First-principles data

The Au interstitial (Au_i) in wurtzite gallium(III) nitride [P63mc, #186] (charge +2, spin 1/2, about Cs symmetry, nucleus: Ga with 4 N at 1.90 to 2.01 Å and 1 Ga at 2.73 Å, 5.69 Å from the atom with the most spin) was studied in r2SCAN on HSE06 geometries, where its net unpaired spin inside the atomic Voronoi polyhedron equals 0.000 electrons. Within PBEsol, the band of the Si-N stretch of NH2 bonded to Si (mixed with the motion of the slab's own bonds; 7 modes per cell) at the reacting site before the step N-H* + MoF6 → N-MoF5* + HF on β-Si3N4(0001) covered with NH2 (6.0 nm⁻²) and NH (6.0 nm⁻²) (supercell cross-section 1.5 nm²) (remark: such values missed their lab check in r2SCAN+rVV10; other bonds also changed, which the equation doesn't show) is found to have an intensity-weighted mean harmonic frequency of 822 1/cm. the reaction Ti(N(CH3)2)2Cl2* + Si* → Ti(N(CH3)2)2Cl* + SiCl* on Si-terminated C54-TiSi2(111) precovered with 8.8 Si per nm² (cell cross-section 1.82 nm^2) was studied in rev-vdW-DF2 (remark: the search may have missed a lower arrangement of the layer; the barrier may be too low, as DFT didn't follow the whole path), where its breaking Ti-Cl bond distance at the TS equals 2.92 Å, its length of the forming Cl-Si bond in the transition state equals 2.26 Å, its magnitude of the TS imaginary frequency with the slab atoms held fixed equals 29 1/cm, its q_ads(TS), net Bader charge equals -0.43 e and its zero-point energy correction to the forward activation energy equals 0.05 eV. the aqueous cleavage of the Si-O bond of Si(OSi(OH)3)(OH)2-OSi(OH)3 (a cluster model of SiO2) by water (helped by H3PO4) (explicit solvation by 3 further H2O, 1 mol dm⁻³ etchant, by an associative mechanism) was studied in ωB97M-V/C-PCM//B3LYP-D4 (remark: this method missed its lab check; in ωB97M-V/SMD it lies below a neighboring minimum, so is no barrier from that side), where its Gibbs free energy change at 25 °C from the separated reactants to transition state 1 (Si-O bond-forming step) equals 52.3 kJ mol⁻¹. A Ga atom (neighbours O at 1.81, 1.82 and 1.85 Å; H at 1.65 Å; nearest metal In at 3.21 Å; 1.65 Å from the defect) at an O vacancy holding one H (charge +1; as H on metal; the missing O was bonded to 2 In and 1 Ga; nearest metals Ga at 1.9 Å, In at 2.1 Å, In at 2.7 Å, In at 3.3 Å and In at 3.5 Å) in In-Ga-O in the amorphous phase (In:Ga at. ratio 2:1) was studied in HSE06 ΔSCF on r2SCAN geometries (remark: not checked against measurements; a learned potential made the glass; without the cell's charged background, about 0.2 eV higher per unit of positive charge), where its core-electron binding energy shift ΔCEBE of Ga 2p from the Ga mean in the defect-free film equals 0.07 eV. Within harmonic transition-state theory on RPBE//rev-vdW-DF2, the reaction Ru(C2H5)Cp(CO)2* → Ru(CH3CH)Cp(CO)2* + H* on Ru(0001) precovered with 7.5 NH per nm² (1.59 nm² cell) (remark: the layer has a lower arrangement that the search missed; only an estimate, as no saddle converged; may be too fast, as any rise to the separated fragments isn't counted) is found to have a log10 of the reactive sticking probability at 300 °C, assuming no blocking by the layer of -22.7. Ga-site Ti near the a-HfO2/a-InGaZnO4 interface (at a depth of 2.9 Å in amorphous InGaZnO4 from interface 1) was studied in r2SCAN (remark: one site in one model; shallow levels aren't counted), where its charge state stable throughout the band gap of amorphous InGaZnO4 equals 1 e. A loss peak (mostly the O-H stretch of OH bonded to Hf) in the infrared difference spectrum (after less before, reacting groups only, field normal to the surface, 20 cm-1 line width) of the step O-H* + TaCl5 → O-TaCl4* + HCl on (-111) facet of monoclinic HfO2 hydroxylated to 2.3 terminal and 2.3 bridging OH sites per nm² (supercell cross-section 1.3 nm²) was studied in r2SCAN+rVV10 (remark: not checked against measurements; the product may have lower forms), where its IR band strength lost per cell, taken as that of one line with the same peak amplitude equals 13 km/mol. the transition state of the gas-phase protolysis MoHCp(CO)3 + CH3OH → MoH(CH3O)(CO)3 + CpH (singlet path) was studied in ωB97X-V, where its breaking Mo–C bond length equals 2.50 Å, its Mo–C Mayer BO (bond being broken) equals 0.82, its breaking H–O bond length equals 1.32 Å, its H–O Mayer BO (bond being broken) equals 0.30, its length of the forming Mo–O bond equals 2.05 Å and its Mayer bond order of the developing molybdenum–oxygen bond equals 0.47. Within r2SCAN, a substitutional Pb impurity at the Ga site (PbGa) in monoclinic gallia (6-fold O-coordinated Ga site, mean distance 2.00 Å, total magnetic moment 1 μB for q = 0 and 0 μB for q = -1) (remark: one charge is never the lowest (negative U); such energies were too low in their lab check) is found to have a vertical photoionisation energy for electron release from charge state -1 of 1.47 eV. Within PBEsol, the band of the Si-H stretch of SiH bonded to two N and O (one mode per cell) at the reacting site after the step O-SiMe3* + SiH(NMe2)3 → O-SiH(NMe2)2* + SiMe3(NMe2) (earlier: SiMe3(NMe2) binds at O-H and loses NMe2 as HNMe2) on SiO2(101) (α-cristobalite, 4.9 single silanols/nm²) (supercell cross-section 1.6 nm²) (remark: not checked against measurements; the product may have lower forms; rough, from few k-points) is found to have an in-plane IR intensity per cell (x + y) of 680 km/mol. Within HSE06 on r2SCAN geometries, interstitial Mn in a-SiCN:H with 39 at.% H (q = +3 e, Fermi level in mid-gap, arithmetic mean over the global-minimum sites of the cells) (remark: not checked against measurements; the glass is a bond-switching model; charge or spin leaves the guest in some cells; an electronic state is unsure; the glass settled further in some cells) is found to have a solution energy relative to a free Mn atom of 2.97 eV.